DFT results

formula; symmetry; case; expt.; method; remark; result
AuCu3; -; (111) film, about 11 Å thick; -; r²SCAN; -; density of states within about 0.2 eV of the Fermi energy 0.355 states/eV per atom
FePd; P-6m2; -; FePd (CuAuI type, P4/mmm): ordered moment = 2.85 μB (for Fe); GGA-PBE; -; "density of states within about 0.2 eV of the Fermi energy 0.985 states/eV per atom; Fermi-surface average of v_F 3.222 10⁵ m/s; electron spin polarization in an energy window around E_F -71.40 %; largest local spin magnetic moment μ_spin 2.914 Bohr magnetons"
Li5In4(0001); P-3m1; thickness t = 8.8 Å; -; r²SCAN; -; density of states within about 0.2 eV of the Fermi energy 0.247 states/eV per atom
LaAl2Ge2(11-20); P-3m1; thickness t = 6.5 Å; -; GGA-PBE; -; density of states within about 0.2 eV of the Fermi energy 0.327 states/eV per atom
ordered Sn0.5Ge0.5(10-10); P6_3/mmc; thickness t = 10.7 Å; -; r²SCAN; doubtful; density of states within about 0.2 eV of the Fermi energy 0.549 states/eV per atom
titanium monoselenide (TiSe); Pnma; (001) slab, thickness t = 6.2 Å; -; GGA-PBE; -; density of states within about 0.2 eV of the Fermi energy 0.992 states/eV per atom
TiSnSe4; Pmn2_1; sheet, number of layers: 2; -; rVV10; -; density of states within about 0.2 eV of the Fermi energy 0.255 states/eV per atom
IrCuAl4; I422; (100) surface, 12.1 Å film; -; GGA-PBEsol; -; density of states within about 0.2 eV of the Fermi energy 0.395 states/eV per atom
yttrium nickel borocarbide (YNi2B2C); I4/mmm; -; -; LDA; -; density of states within about 0.2 eV of the Fermi energy 0.447 states/eV per atom
NiAs-type PtSn(11-20); P6_3/mmc; thickness t = 8.2 Å; -; LDA; -; density of states within about 0.2 eV of the Fermi energy 0.605 states/eV per atom
AuCu3Sn4(10-10); P-3m1; thickness t = 3.7 Å; -; PBE+D3(BJ); -; density of states within about 0.2 eV of the Fermi energy 0.520 states/eV per atom
LiAl3; -; (100) film, t ≈ 10 Å, outermost Al atoms replaced with Mg; -; GGA-PBE; -; density of states within about 0.2 eV of the Fermi energy 0.417 states/eV per atom
Ni; Fm-3m; (111) surface, 13.8 Å film; -; GGA-PBE; -; "density of states within about 0.2 eV of the Fermi energy 1.606 states/eV per atom; electron spin polarization in an energy window around E_F -78.90 %; largest local spin magnetic moment μ_spin 0.680 Bohr magnetons"
ordered Ta0.5Nb0.5; -; (010) film, thickness ≈ 14 Å, indexed as {110} in the underlying cubic cell, V substituted for the outermost Nb; -; GGA-PBEsol; -; density of states within about 0.2 eV of the Fermi energy 1.503 states/eV per atom
ZrVP(100); Pnma; thickness t = 9.8 Å; -; r²SCAN; -; density of states within about 0.2 eV of the Fermi energy 0.609 states/eV per atom
TiTaCo2Si2; Pmn21; (100) surface, 7.3 Å film; -; rSCAN; -; density of states within about 0.2 eV of the Fermi energy 0.987 states/eV per atom
RuNi; -; (100) film, about 8 Å thick ({111} on the underlying cubic axes), with Rh for the outermost Ni; -; GGA-PBEsol; -; density of states within about 0.2 eV of the Fermi energy 1.429 states/eV per atom
WNbO4(010); Cmmm; thickness t = 14.1 Å; -; GGA-PBE; -; density of states within about 0.2 eV of the Fermi energy 0.465 states/eV per atom
PbBi; P4/mmm; (110) surface, 7.5 Å film; -; GGA-PBEsol; doubtful: the k-mesh, or the interpolation on it, may be too coarse; density of states within about 0.2 eV of the Fermi energy 0.556 states/eV per atom
triiron silicide (Fe3Si); Fm-3m; (110) slab, thickness t = 4.0 Å; -; LDA; -; "density of states within about 0.2 eV of the Fermi energy 1.063 states/eV per atom; electron spin polarization in an energy window around E_F -55.11 %; largest local spin magnetic moment μ_spin 2.909 Bohr magnetons"
cobalt tetraboride (CoB4); Pnnm; (010) slab, thickness t = 5.3 Å; -; GGA-PBEsol; -; density of states within about 0.2 eV of the Fermi energy 0.314 states/eV per atom
AsP; -; (11-20) film, t ≈ 9 Å, outermost As atoms replaced with Si; -; r²SCAN; -; density of states within about 0.2 eV of the Fermi energy 0.495 states/eV per atom
CaYAgGe(100); C2/m; thickness t = 11.0 Å; -; rev-vdW-DF2; -; density of states within about 0.2 eV of the Fermi energy 0.631 states/eV per atom
WGeSi(110); I4mm; thickness t = 11.5 Å; -; LDA; -; density of states within about 0.2 eV of the Fermi energy 0.622 states/eV per atom